PET-OMAD-S (machine-learned potential) gives PdAgSn<sub>4</sub> in P4/mmm a frequency of the lowest Γ-point optical mode (negative values denote imaginary frequencies) of 41.43 cm⁻¹.
DFT-HSE06 gives Nb<sub>2</sub>WReS<sub>8</sub> in Amm2 (remark: doubtful: it includes the strain energy of another functional's geometry) an enthalpy of formation of -0.96 eV per atom.
PET-MAD-S 1.6 (machine-learned potential) gives ordered InAs<sub>0.75</sub>Sb<sub>0.25</sub> in R3m an enthalpy of formation of -0.33 eV per atom.
DFT-PBEsol gives Ca<sub>4</sub>MgIn<sub>3</sub> in R-3m (remark: without LO-TO splitting) a maximum zone-center phonon frequency (no LO-TO splitting) of 205 cm⁻¹.
DFT-PBEsol gives RhNiAgIn<sub>3</sub> in Amm2 (+2% biaxial strain in the (001) plane, other dimensions held) a calculated bandgap of 0.00 eV.
DFT-PBEsol gives Gd<sub>6</sub>CoTe<sub>2</sub> in P-62m (-3% uniaxial strain along [0001]) a lattice constant a of 8.387 Å, a c-axis lattice parameter of 3.755 Å, a mass per unit volume of 9.131 g cm⁻³, a mean distance to the closest neighbouring atom of 2.970 Å, a shortest Co nearest-neighbour distance of 2.728 Å and a longest Co bond length in the first coordination shell of 2.728 Å.
In the lab, Ni (fcc, Fm-3m) shows an ordered moment of 0.6 μB (for Ni, 0 K, neutron diffraction). WC predicts that Ni in R-3m has a density of states within about 0.2 eV of the Fermi energy of 1.760 states/eV per atom, a mean Fermi speed of 2.213 10⁵ m/s, a spin polarization near E<sub>F</sub> of -81.04 % and a largest local spin magnetic moment μ<sub>spin</sub> of 0.689 μB.
PET-MAD-S 1.6 (machine-learned potential) predicts that K<sub>2</sub>CAs<sub>2</sub> in I4/mmm has a V/N of 42.6 A^3/atom.
PET-MAD-S 1.6 (machine-learned potential) gives Tl<sub>3</sub>BiTe<sub>4</sub> in I4/mmm an enthalpy of formation of -0.30 eV per atom.
GLLB-SC predicts that monoclinic Y2O3 in C2/m (at 20 GPa) (remark: doubtful) has a hole effective mass m<sub>h</sub>* harmonically averaged over directions of 2.434 m_e.
MACE-MPA-0 (machine-learned potential) gives Nb<sub>3</sub>VO<sub>6</sub> in P6<sub>3</sub>22 a frequency of the lowest Γ-point optical mode (negative values denote imaginary frequencies) of 73.00 cm⁻¹.
Experiment gives MnS (P63mc) an ordered moment of 5 μB (wurtzite, for Mn). mBEEF predicts that gamma-MnS in P6<sub>3</sub>mc (remark: not the ground state) has a largest local spin magnetic moment μ<sub>spin</sub> of 4.520 μB.
MACE-MPA-0 (machine-learned potential) predicts that Fe<sub>2</sub>PtNi<sub>3</sub> in R-3m has a K<sub>0</sub> of 195 GPa.
SCAN gives NiPd<sub>3</sub>InBi in P3m1 a density of states within about 0.2 eV of the Fermi energy of 0.581 states/eV per atom.
MVS gives BiAgBaS₃ in P2₁/m (remark: doubtful) a hole effective mass m<sub>h</sub>* harmonically averaged over directions of 1.608 m_e.
DFT-r2SCAN predicts that WRu<sub>3</sub> in Pm-3m has a V/N of 14.1 A^3/atom.